CuAu-I ordered InGaAs2 (P-4m2) (+0.8% biaxial strain in the (001) plane) was studied in GGA-PBEsol, where its elastic strain energy equals 0.860 meV atom⁻¹ and its mean biaxial stress (tension positive) equals 0.696 GPa.
Within MACE-MPA-0 (machine-learned potential), Hf₃Zr₂CN₄ (No. 71) (+3.6% biaxial strain in the (001) plane) is found to have an elastic strain energy of 46.95 meV atom⁻¹ and a mean biaxial stress (tension positive) of 16.37 GPa.
ordered ZnSe₀.₅Te₀.₅ (No. 156) (+1% biaxial strain in the (10-10) plane) was studied in PET-OMAD-S (machine-learned potential), where its elastic strain energy equals 1.582 meV atom⁻¹ and its mean biaxial stress (tension positive) equals 0.991 GPa.
CoPt₂NiSi₄ (No. 6) (+2.25% shear strain between [001] and [010]) was studied in MACE-MPA-0 (machine-learned potential), where its elastic strain energy equals 2.043 meV atom⁻¹ and its shear component of the stress tensor equals 2.143 GPa.
ordered Hf₀.₅Zr₀.₅Si₀.₅Ge₀.₅O₄ (No. 119) (+3.6% biaxial strain in the (001) plane) was studied in GGA-PBE, where its elastic strain energy equals 27.20 meV atom⁻¹ and its mean biaxial stress (tension positive) equals 9.746 GPa.
Within GFN1-xTB (tight binding), NbW₂MoSe₈ (No. 25) (-0.75% biaxial strain in the (010) plane) is found to have an elastic strain energy of 1.034 meV atom⁻¹ and a mean biaxial stress (tension positive) of -1.266 GPa.
Within MACE-MPA-0 (machine-learned potential), V₅P₄Br₄ (No. 8) (-1% biaxial strain in the (001) plane) is found to have an elastic strain energy of 0.768 meV atom⁻¹ and a mean biaxial stress (tension positive) of -0.609 GPa.
Within Stillinger-Weber (force field), CdHg2Zn2S5 (Imm2) (-1.5% biaxial strain in the (010) plane) is found to have an elastic strain energy of 3.835 meV atom⁻¹ and a mean biaxial stress (tension positive) of -1.785 GPa.
KCdSb (No. 129) (+2% biaxial strain in the (001) plane) was studied in GGA-PBEsol (remark: doubtful), where its elastic strain energy equals 3.567 meV atom⁻¹.
Pd₅PtGe₃ (No. 38) (-3% biaxial strain in the (001) plane) was studied in PET-OMAD-S (machine-learned potential), where its elastic strain energy equals 11.15 meV atom⁻¹ and its mean biaxial stress (tension positive) equals -3.858 GPa.
A sheet of V2MoReS8 (+4.5% uniaxial strain in its plane, at right angles to a shortest lattice vector, other dimensions held) was studied in CHGNet 0.3.0 (machine-learned potential), where its elastic strain energy equals 8.846 meV atom⁻¹ and its σ_2D (uniaxial, tensile positive) equals 1.736 N/m.
Within GGA-PBE, LaYAl₂O₆ (No. 155) (+5.4% shear strain between [1-100] and [0001]) is found to have an elastic strain energy of 7.611 meV atom⁻¹ and a shear component of the stress tensor of 5.087 GPa.
Within r²SCAN+D3(BJ), ordered In₀.₅Ga₀.₅P₀.₅Sb₀.₅ (No. 156) (+1% biaxial strain in the (0001) plane) is found to have an elastic strain energy of 2.284 meV atom⁻¹ and a mean biaxial stress (tension positive) of 1.405 GPa.
Within vdW-DF2, TiPBr (No. 187) (+1.5% biaxial strain in the (0001) plane, other dimensions held) is found to have an elastic strain energy of 4.632 meV atom⁻¹ and a mean biaxial stress (tension positive) of 1.853 GPa.
Within GGA-PBEsol, BaBiO2Br (I4mm) (+1% uniaxial strain along [110]) is found to have an elastic strain energy of 0.627 meV atom⁻¹ and a longitudinal stress in uniaxial tension (+) or compression (−) of 1.019 GPa.
Within GGA-PBEsol, Li₂Pt₇Pd₇ (No. 5) (+1.5% biaxial strain in the (001) plane, other dimensions held) (remark: doubtful) is found to have an elastic strain energy of 9.329 meV atom⁻¹.
Within SevenNet-l3i5 (machine-learned potential), ordered Hf₀.₄Zr₀.₆O₂ (No. 166) (+3% biaxial strain in the (0001) plane) is found to have an elastic strain energy of 16.13 meV atom⁻¹ and a mean biaxial stress (tension positive) of 7.475 GPa.
ordered CdS₀.₅Se₀.₅ (No. 123) (+1.6% uniaxial strain along [001]) was studied in PBEsol+SOC, where its elastic strain energy equals 1.735 meV atom⁻¹ and its longitudinal stress in uniaxial tension (+) or compression (−) equals 1.607 GPa.
Within PET-MAD-S 1.6+D3(BJ) (machine-learned potential), Cd₃S₂Se (No. 156) (-2% biaxial strain in the (0001) plane) is found to have an elastic strain energy of 5.840 meV atom⁻¹ and a mean biaxial stress (tension positive) of -1.812 GPa.
Within GGA-PBEsol, Ni₄Cd₃Si₃ (No. 6) (+2.4% biaxial strain in the (100) plane, other dimensions held) (remark: doubtful) is found to have an elastic strain energy of 15.12 meV atom⁻¹.
Ga2AlP3 (P3m1) (+1.2% uniaxial strain along [1-100]) was studied in GGA-PBE, where its elastic strain energy equals 1.208 meV atom⁻¹ and its longitudinal stress in uniaxial tension (+) or compression (−) equals 1.527 GPa.
Within GFN1-xTB (tight binding), laitakarite (Bi₄Se₃) (+2% biaxial strain in the (11-20) plane) is found to have an elastic strain energy of 7.718 meV atom⁻¹ and a mean biaxial stress (tension positive) of 2.021 GPa.
TiVSi₄ (No. 38) (+3% uniaxial strain along [001], other dimensions held) was studied in PET-OMat-S (machine-learned potential), where its elastic strain energy equals 7.311 meV atom⁻¹ and its longitudinal stress in uniaxial tension (+) or compression (−) equals 5.465 GPa.
Within PET-OMAD-S (machine-learned potential), a 2D sheet of ordered W₀.₅Mo₀.₅Te₂ (+2% biaxial strain in its plane) is found to have an elastic strain energy of 8.418 meV atom⁻¹ and an average in-plane stress σ_2D (+ tensile, − compressive) of 1.852 N/m.